{"compound": "HgSe2Te2Zn3", "space_group": "P3m1, trigonal", "system": "uniaxial strain ε = +1.5% along [11-20]", "method": "r²SCAN+rVV10", "remark": "doubtful: the gap is so narrow that the bands may be crossed or inverted", "computed band gap [eV]": 0.04}
{"compound": "HKO2Si", "space_group": "Cmcm, orthorhombic", "method": "evGW0@r²SCAN", "computed band gap [eV]": 8.39}